HSE06 run on trigonal ordered MoTe1.5Se0.5 in P3m1 finished: calculated least direct gap = 1.13 eV
r2SCAN run on pyrite-type PdN2 in Pa-3, (110) surface finished: surface energy = 0.36 J/m²
r2SCAN run on V2RhC in P63/mmc finished: shear modulus = 112 GPa, Young's modulus = 294 GPa
spin-polarised G0W0 from r2SCAN+U run on murdochite-type Ni6MnO8 in Fm-3m, start: r²SCAN+U finished: margin from the conduction edge up to the lowest empty d level by G0W0 from r2SCAN+U = 0.00 eV
r2SCAN run on rhombohedral Fe5Si3 in R-3m finished: magnetic moment = 0.00 μB per atom; vs experiment: Fe5Si3 (D8_8 (Mn5Si3 type), P63/mcm): saturation moment per atom 0.606 μB (0 K)
r2SCAN run on Lu2Co2Cl in P63/mmc (remark: the magnetic order is undecided) finished: largest atomic moment = 1.58 μB, magnetisation = 0.32 T, size of the spin polarisation at Fermi level = 4 %, lead of parallel spins over the best other order = 2 meV per magnetic atom
r2SCAN+U run on Gd2Mo3O12 in C2/c (remark: not an altermagnet) finished: spin polarisation of a current along its best direction = 0.00 %, largest altermagnetic splitting = 0.00 eV, mean altermagnetic splitting = 0.000 eV
r2SCAN run on SiF4 in I-43m finished: formation energy = -3.38 eV per atom
r2SCAN+rVV10 run on monoclinic ZrS3 in P21/m finished: density = 3.72 g/cm³, energy above competing phases = -92 meV/atom, cohesive energy = 5.24 eV/atom; vs experiment: density 3.82 g/cm³
r2SCAN run on MnFe2Ga3 in C2/m finished: largest atomic moment = 3.30 μB, magnetisation = 0.00 T, size of the spin polarisation at Fermi level = 0.00 %, lead of parallel spins over the best other order = -77 meV per magnetic atom
r2SCAN run on hexagonal CaMn6GaGe5 in P-6m2 finished: formation energy = -0.24 eV per atom
r2SCAN run on rhombohedral ZrTaC2 (10-14) in R-3m finished: surface energy = 1.67 J/m²